Calculated properties

DD-RSH-CAM with spin-orbit coupling predicts that CdIn2Se4 (#121) has a theoretical E_gap of 1.92 eV. Experiment gives CdIn2Se4 (phase not stated) a band gap of 1.55 eV (298 K).
r2SCAN gives the VFeSi (122) surface (#189) a surface energy γ of 2.36 J/m².
r2SCAN predicts that Fe13Si2 (#2) has a density of 7.51 g/cc, a decomposition energy (negative if stable) of 11 meV/atom, an E_coh of 4.79 eV atom⁻¹ and a density of states at the Fermi level of 0.52 per eV per atom.
r2SCAN gives MgZn3O4 (Cm) a density of 4.99 g/cc, a decomposition energy (negative if stable) of 25 meV/atom and an E_coh of 4.11 eV atom⁻¹.